Crystal; Symmetry; System; Method; Remark; Result
wurtzite-stannite CZTS; -; -; PBE0; -; calculated gap between filled and empty levels 1.904 eV
orthorhombic CdSr2PAs; Cmc2_1, orthorhombic; -; PBEsol; -; electron effective mass 0.12 m_e
wurtz-stannite GaCd2AgS4; -; Bi_S center (site 3 of 3), 1 out of 16; HSE06; -; "lattice constant a 8.248 Å; lattice constant b 7.022 Å; lattice constant c 6.715 Å; mean distance from the doped site to its 4 nearest neighbours 2.805 Å; change in volume per atom 2.657 %"
trigonal SnCuCa; P31m, trigonal; neutral Va_Ca center, 27-site supercell, all Δμ = 0 relative to the elemental phases; optPBE-vdW; doubtful: it includes the strain energy of another functional's geometry; formation energy 2.2 eV
tetragonal AuRu2Nb2; P4/mbm, tetragonal; Cu_Au center, 1 out of 6; r2SCAN; -; "lattice constant a 7.340 Å; lattice constant c 3.044 Å; mean distance from the doped site to its 14 nearest neighbours 3.026 Å; change in volume per atom -0.484 %"
Ru3Ta; -; film, in (0001) orientation,, thickness ~9 Å, Rh replacing the outermost Ru atoms; v2-sregTM; -; density of states within about 0.2 eV of the Fermi level 1.011 states/eV per atom
orthorhombic PdRb2O2; Immm, orthorhombic; (010) facet, slab thickness = 9.2 Å; SevenNet-0 (machine-learned potential); -; surface energy 0.6 J/m2
tetragonal TaVC2; P4mm, tetragonal; neutral Ta_V center (site 3 of 3), 48-site supercell, all Δμ = 0 relative to the elemental phases; r²SCAN+rVV10+SOC; doubtful: it includes the strain energy of another functional's geometry; formation energy -0.4 eV
CaGe2O5; Pbam; As substituting for O (site 1 of 4), 1 in 20; vdW-DF; -; "net spin moment of the cell 1 μB; largest spin moment on one atom 0.580 μB"
orthorhombic Cu2SiTe3; Fdd2, orthorhombic; (010) facet, slab thickness = 6.2 Å; PBEsol; -; "mean distance to the nearest neighbour 2.467 Å; distance between the film's outermost nuclei 4.687 Å; shortest distance between two atoms 2.344 Å"
orthorhombic SnZr3N; Cmcm, orthorhombic; (100) facet, slab thickness = 6.9 Å; LDA; -; calculated band gap 0.0 eV
rhombohedral Rh3VY2; R-3m, rhombohedral; -; LDA; doubtful: it includes the strain energy of another functional's geometry; formation energy -0.7 eV/atom
triclinic Al2Ga2HgMgS6Se2; P1, triclinic; -; LDA; doubtful: it includes the strain energy of another functional's geometry; energy of mixing from HgGaAlS3Se and MgGaAlS3Se in the P1 structure -0.448 meV/atom
CdZn2S3; P31m; (10-10) surface, 17.5 Å film; BLYP+D3; -; calculated smallest direct gap 2.090 eV
cubic Ir3V; Pm-3m, cubic; In_V center, 1 out of 8; r2SCAN; -; substitution energy 1.8 eV
W2STe3; Pmn21; neutral S-on-W antisite (next to 6 Te), 24-atom cell; HSE06; -; calculated gap between filled and empty levels 0.000 eV
orthorhombic Ge2STe; Pmc2_1, orthorhombic; Al_Ge center (next to 1 S), 1 out of 16; HSE06; doubtful: it includes the strain energy of another functional's geometry; substitution energy -0.3 eV
Pd4Au4Ag; I4/mmm; (100) surface, 12.7 Å film; HSE06; -; work function 5.0 eV
tetragonal In2ZnZr3; P4/mmm, tetragonal; neutral Va_Zn center, 24-atom simulation cell; HSE06; -; density of states within about 0.4 eV of the Fermi level 0.572 states/eV per atom
tetragonal Ga9ScY2; P4/mmm, tetragonal; neutral Va_Y center, 48-atom simulation cell; PBEsol; -; density of states within about 0.4 eV of the Fermi level 0.390 states/eV per atom
rhombohedral Ti2Nb4TaC7; R-3m, rhombohedral; N_C center (next to 6 Ti), 14.3% N-doped; AM05; -; density of states within about 0.4 eV of the Fermi level 0.355 states/eV per atom
AlAg5; -; film, in (10-10) orientation,, t_film ≈ 9 Å, surface ∥ parent {11-20}_hex, Au replacing the outermost Ag; LDA; -; density of states within about 0.2 eV of the Fermi level 0.343 states/eV per atom
orthorhombic Au2Cs4AsSb; Amm2, orthorhombic; neutral As_Sb center, 32-site supercell, all Δμ = 0 relative to the elemental phases; TM; doubtful: it includes the strain energy of another functional's geometry; formation energy 0.2 eV
trigonal Nb2ZrBaO8; P-3m1, trigonal; (10-10) facet, slab thickness = 5.1 Å; HSE06; -; calculated smallest direct gap 2.577 eV